r²SCAN predicts that C3N4Ti5Zr2 (R3m) (-1.2% (0001) biaxial strain) has a V/N of 10.4 A^3/atom.

vdW-DF3-opt2 gives CuNi2Sn4 (R-3m) a V/N of 18.8 A^3/atom.

PET-OMat-S (machine-learned potential) gives HfMo2N4Nb (P-3m1) (P-3m1 site ordering, fraction of unlike pairs = 33%) a V/N of 10.7 A^3/atom.

r²SCAN predicts that Cd5S2SeTe2 (I4mm) (at 2 GPa) has a V/N of 23.6 A^3/atom.

r²SCAN gives Mg2SnTe4 (I-42m) a V/N of 36.6 A^3/atom.

GGA-PBEsol gives Cu2O3Sr (Cmmm) a V/N of 13.1 A^3/atom.

r²SCAN+D3(BJ) gives Cl5P (P2_1/c) a V/N of 27.9 A^3/atom.

GFN1-xTB (tight binding) predicts that As2In3P (Immm) has a V/N of 19.5 A^3/atom.